Crystal  System  Method  Remark  Quadrupole coupling C_Q of ¹⁷O [MHz]
amorphous InGaZnO4 (cooled at 3 K/ps)  O atom (bonded to 1 In, 1 Ga and 2 Zn; 2.90 Å from the defect) at an O vacancy holding two H (charge 0; as two H on metals; the missing O was bonded to 2 In, 1 Ga and 1 Zn; nearest metals Ga at 1.7 Å, Zn at 2.0 Å, In at 2.2 Å, In at 2.6 Å and Zn at 3.3 Å)  LAK on r2SCAN geometries  such values missed their lab check; a learned potential made the glass  2.03